Computed values

At the DFT (LDA) level, Hf0.5Zr0.5O2:La (Pca2₁, 6.25% cation-site substitution, 1.56% of O sites vacant for charge balance) ((111)-oriented film at -1% epitaxial strain, biaxial, one Hf15Zr15La2O63 special quasirandom structure, uniform switching through the Pbcm phase, oxygen ions passing through the cation planes) (remark: the same calculation in r2SCAN+rVV10 missed its lab check; real films switch at far lower fields) shows an E_c,int from the path's maximum slope, forward direction of 16.7 MV/cm and an E_c (intrinsic, max. path slope, backward) of 16.0 MV/cm. According to DFT (LDA), Pca2₁ ZrO2 with La on 3.12% and Ta on 3.12% of the cation sites (zero stress, single Zr30LaTaO64 SQS, homogeneous polarization switching via Pbcm, O ions crossing the cation planes) (remark: the same calculation in r2SCAN+rVV10 missed its lab check; real films switch at far lower fields) has an E_c,int from the path's maximum slope, forward direction of 14.6 MV/cm and an E_c (intrinsic, max. path slope, backward) of 15.2 MV/cm. At the r2SCAN+rVV10 level, polar orthorhombic (Pca21) ZrO2 with Ce on 6.25% of the cation sites ((001) film at +1% biaxial strain, one quasi-random Zr30Ce2O64 cell, uniform polarization reversal through the tetragonal structure) (remark: this method missed its lab check; real films switch at far lower fields) shows an E_c,int from the path's maximum slope, forward direction of 8.4 MV/cm and an E_c (intrinsic, max. path slope, backward) of 8.2 MV/cm. According to r2SCAN+rVV10, polar orthorhombic (Pca21) Hf0.5Zr0.5O2 with Ca on 3.12% of the cation sites and compensating vacancies on 1.56% of the O sites ((001) film at -3% biaxial strain, one quasi-random Zr16Hf15CaO63 cell, uniform polarization reversal with the polar and spacer layers swapping roles) (remark: this method missed its lab check; real films switch at far lower fields) has an E_c,int from the path's maximum slope, forward direction of 11.1 MV/cm and an E_c (intrinsic, max. path slope, backward) of 10.6 MV/cm. According to r2SCAN+rVV10, wurtzite-structure AlN with 16.7% of its cation sites occupied by Sc ((0001) thin film, in-plane biaxial strain 0%, one Al40Sc8N48 quasirandom supercell, homogeneous ferroelectric switching along the path through the planar h-BN-like configuration) (remark: this method missed its lab check; real films switch at far lower fields) has an E_c,int from the path's maximum slope, forward direction of 30.7 MV/cm and an E_c (intrinsic, max. path slope, backward) of 30.8 MV/cm. According to DFT (r2SCAN), wurtzite GaN with B on 16.7% of the cation sites ((0001) film at +1% biaxial strain, one quasi-random Ga40B8N48 cell, uniform polarization reversal through the layered hexagonal structure) (remark: the same calculation in r2SCAN+rVV10 missed its lab check; real films switch at far lower fields) has an E_c,int from the path's maximum slope, forward direction of 35.8 MV/cm and an E_c (intrinsic, max. path slope, backward) of 34.7 MV/cm. According to DFT (LDA), wurtzite-structure GaN with 16.7% of its cation sites occupied by In (σ = 0, Ga40In8N48 SQS (one configuration), homogeneous P reversal, wurtzite → h-BN-like → inverted wurtzite) (remark: the same calculation in r2SCAN+rVV10 missed its lab check; real films switch at far lower fields) has an E_c,int from the path's maximum slope, forward direction of 38.8 MV/cm and an E_c (intrinsic, max. path slope, backward) of 38.7 MV/cm. According to DFT (r2SCAN), ZrO2 (polar orthorhombic, Pca2_1) co-doped with La on 6.25% and Ge on 3.12% of cation sites, with charge-compensating vacancies on 1.56% of the O sublattice (zero stress, single Zr29La2GeO63 SQS, homogeneous polarization switching via Pbcm, O ions crossing the cation planes) (remark: the same calculation in r2SCAN+rVV10 missed its lab check; real films switch at far lower fields) has an E_c,int from the path's maximum slope, forward direction of 17.7 MV/cm and an E_c (intrinsic, max. path slope, backward) of 16.1 MV/cm. According to DFT (r2SCAN), polar orthorhombic (Pca21) Hf0.5Zr0.5O2 with Ge on 6.25% of the cation sites ((001)-oriented film at -3% epitaxial strain, biaxial, one Hf15Zr15Ge2O64 special quasirandom structure, uniform switching through the Pbcm phase, oxygen ions passing through the cation planes) (remark: the same calculation in r2SCAN+rVV10 missed its lab check; real films switch at far lower fields) has an E_c,int from the path's maximum slope, forward direction of 17.6 MV/cm and an E_c (intrinsic, max. path slope, backward) of 13.9 MV/cm. At the DFT-PBEsol level, ZrO2:Y (Pca2₁, 6.25% cation-site substitution, 1.56% of O sites vacant for charge balance) (uniform switching with polar-spacer interchange, (001) film, ε_biax = 0%, one quasirandom Zr30Y2O63 cell) (remark: the same calculation in r2SCAN+rVV10 missed its lab check; real films switch at far lower fields) shows an E_c,int from the path's maximum slope, forward direction of 7.3 MV/cm and an E_c (intrinsic, max. path slope, backward) of 5.2 MV/cm. According to DFT (LDA), wurtzite-structure Ga0.75Sc0.25N with 2.08% of its cation sites occupied by In (σ = 0, Ga35Sc12InN48 SQS (one configuration), homogeneous P reversal, wurtzite → h-BN-like → inverted wurtzite) (remark: the same calculation in r2SCAN+rVV10 missed its lab check; real films switch at far lower fields) has an E_c,int from the path's maximum slope, forward direction of 24.2 MV/cm and an E_c (intrinsic, max. path slope, backward) of 24.0 MV/cm. At the DFT-PBEsol level, polar orthorhombic (Pca21) HfO2 with Ce on 25% of the cation sites (stress-free, one quasi-random Hf24Ce8O64 cell, uniform polarization reversal with the polar and spacer layers swapping roles) (remark: the same calculation in r2SCAN+rVV10 missed its lab check; real films switch at far lower fields) shows an E_c,int from the path's maximum slope, forward direction of 7.4 MV/cm and an E_c (intrinsic, max. path slope, backward) of 4.1 MV/cm.